Computed values

## HfZrBiSb(11-20) surface in #164, film thickness 6.2 Å
HSE12s results
computed band gap: 0.0 eV

## Zr3TaTe8 in #166
r²SCAN+D3(BJ) results
density of states within about 0.4 eV of the Fermi level: 0.401 states/eV per atom

## BaLa3 in #123
DFT (PBEsol) results
elastic Debye temperature: 147.3 K

## Mg4Au2In in #166
r2SCAN meta-GGA results
lattice constant a: 4.661 Å
lattice constant c: 22.59 Å
density: 7.105 g/cm³
mean distance to the nearest neighbour: 2.759 Å
shortest distance between two atoms: 2.708 Å

## CsC2N2I3 in Pmmn, Si substituting for N, 1 in 8
r2SCAN meta-GGA results
substitution energy: 4.0 eV

## IrAu2Zn5(100) surface in #139, film thickness 6.0 Å
DFT (PBEsol) results
computed band gap: 0.0 eV

## Pd2GeO6 in #12, ultrathin sheet, 1-layer
HSE06+D3(BJ) results
ionization potential: 9.4 eV

## MnZnTi2O6 in #146, neutral oxygen vacancy defect (VO) (site 2 of 2), 40-site supercell
DFT (PBEsol) results
net spin moment of the cell: 20 μB
largest spin moment on one atom: 4.024 μB

## Y6RuO12 in R-3, neutral H interstitial, 38-atom cell
r2SCAN meta-GGA results
density of states within about 0.4 eV of the Fermi level: 0.238 states/eV per atom
spin polarisation near the Fermi level: 73.39 %
net spin moment of the cell: 5 μB
largest spin moment on one atom: 1.569 μB

## Y6AuSe5 in C2/m
PET-MAD-S 1.6 (machine-learned potential) results
volume: 25 Å³/atom

## LuBiO3 in #9, germanium incorporated on the bismuth sublattice (GeBi) (3-fold site), substitution level 1/8
r2SCAN meta-GGA results
remark: doubtful: it includes the strain energy of another functional's geometry
substitution energy: 0.8 eV

## K2NbRuO6 in Fm-3m
HSE06 hybrid DFT results
density of states within about 0.4 eV of the Fermi level: 0.443 states/eV per atom